Ag$_2$ZnGeSe$_4$ in I$\bar{4}$, $\mathrm{As_{Se}}$, 1 in 16; mBEEF (remark: doubtful: it includes the strain energy of another functional's geometry); substitution energy 1.3 eV
CmCl3 in P63/m; PBEsol+SOC; net magnetic moment μ 1.7 μB per atom
WCrFeAl in F$\bar{4}$3m, $\mathrm{Ge_{Al}}$, 1 in 8; GGA-PBEsol; electronic DOS in a window of about ±0.4 eV centered on the Fermi energy 0.976 states/eV per atom; near-E$_F$ spin polarization -36.02 %; net spin magnetic moment per cell 6.43 μ_B; highest spin magnetic moment among all atomic sites 0.562 μ_B
MgZr$_2$In in P4/mmm, $\mathrm{Zn_{Mg}}$, 1 in 8; r2SCAN+SOC (remark: doubtful: it includes the strain energy of another functional's geometry); substitution energy -0.3 eV
PdSiGe$_2$P$_2$ in P1; HSE06; atomic volume 18 A^3/atom
LaYBi in I4/mmm; HSE06; calculated bandgap 0.0 eV
Ti$_2$GeN in R$\bar{3}$m; GGA-PBEsol; electronic DOS in a window of about ±0.2 eV centered on the Fermi energy 0.620 states/eV per atom; mean carrier speed at the Fermi energy 4.107 10⁵ m/s; isotropic shear modulus μ (Hill approximation) 54.18 GPa; aggregate Young's modulus Y (VRH) 147.2 GPa; c$_{11}$ 251.5 GPa; c$_{12}$ 138.7 GPa
Sr$_3$Zn$_2$Sn$_2$ in Immm; r²SCAN; calculated bandgap 0.0 eV